Computed values

Formula & Space group & Case & Theory & Result \\
\hline
Cs4BeSb2 & R-3m, no. 166 & fixed Cs4BeAs2 cell & DFT-HSE06 & calculated Eg^dir 2.201 eV \\
Li2LaAlO4 & I-42m & - & DFT-HSE06 & calculated Eg^dir 6.754 eV \\
ScInAl2N4 & R3m & +1.5% biaxial strain in the (0001) plane & B3LYP & calculated Eg^dir 4.096 eV \\
yavapaiite-type SrGeP2O8 & C2/m, no. 12 & +1% uniaxial strain parallel to [010] & RS-DDH & calculated Eg^dir 8.346 eV \\
InAlPAs & Pmm2, no. 25 & -0.75% uniaxial strain parallel to [001] & DFT-HSE06 & calculated Eg^dir 1.657 eV; elastic strain energy 0.288 meV per atom; uniaxial normal stress (compression negative) -0.504 GPa \\
Ga8As7Sb & P-4m2, no. 115 & fixed In8As7Sb cell & r2SCANh & calculated Eg^dir 0.157 eV \\
Sn2PtS3Se3 & Cm, no. 8 & at 1 gigapascals & vdW-DF2 & calculated Eg^dir 0.772 eV \\
Sc6InAlN8 & R3m & - & RS-DDH & calculated Eg^dir 2.064 eV \\